At the r2SCAN+rVV10 on rescaled r2SCAN geometries level, S trapped at a vacancy of Al in Ni3Al (space group Pm-3m) (S next to 12 Ni) (remark: not checked against measurements; run without spin, though r2SCAN would give the crystal moments) shows an Eb of interstitial S to the vacancy (no ZPE, Eb > 0 for attraction) of 3.17 eV and an Eb(S–vacancy) for interstitial S (positive = bound, incl. r²SCAN ZPE) of 3.23 eV.